DFT results

* Ti6Nb3Ni2Pd (Cmmm): optB88-vdW (remark: doubtful: it includes the strain energy of another functional's geometry) enthalpy of mixing ΔH_mix from the P4/mmm end members Ti2NbPd and Ti2NbNi 6.319 meV atom⁻¹